First-principles data

When Ca3SeO6 (space group R-3) is calculated with LDA, the atomic volume is 11.7 Å3/atom. When Ti3RuZn2 (space group I4/mmm) (I4/mmm order with 67% unlike pairs) is calculated with PET-OMat-S (machine-learned potential), the polycrystalline shear wave velocity is 2.421 km s⁻¹ and the elastic-constant Debye temperature T_D is 327.4 K. When CoNi6Sb (space group P4/mmm) ((110) in-plane biaxial strain of +0.5%) is calculated with GGA-PBEsol, the net magnetization is 0.51 μ_B/atom. When Pt3Pd2Cu (space group P-3m1) is calculated with EAM (force field) (remark: without LO-TO splitting), the top zone-centre optical mode is 231 1/cm. When MgCu2SnS4 (space group P-42m) is calculated with GGA-PBEsol, the atomic volume is 20.2 Å3/atom. When Ba4AsBr5 (space group Immm) is calculated with LDA, the computed energy gap is 1.32 eV. When NpRh2Si2 (space group I4/mmm) is calculated with OFR2, the net magnetization is 0.82 μ_B/atom. We ran HSE on WSn2 (space group Fddd) (on the lattice of CrSn2) and found that its computed energy gap is 0.00 eV. When MoCr3Al2C2 (space group P3m1) is calculated with LDA, the density of states N(E) averaged over approximately E_F ± 0.2 eV is 0.732 states/eV per atom. When Ag7Zr6F31 (space group R-3) (under uniaxial strain of +0.5% in the [11-20] direction) is calculated with GW (G₀W₀@r2SCAN), the computed minimum direct band gap is 5.856 eV. When Cr3Zn (space group Cmmm) is calculated with SevenNet-0 (machine-learned potential) (remark: without LO-TO splitting), the top zone-centre optical mode is 326 1/cm. When Co3Pd2Ni (space group Imma) is calculated with PBEsol+DMFT, the largest persistent d-electron local moment in the paramagnet is 1.746 μ_B and the maximum short-time (τ = 0) d-shell moment is 1.927 μ_B.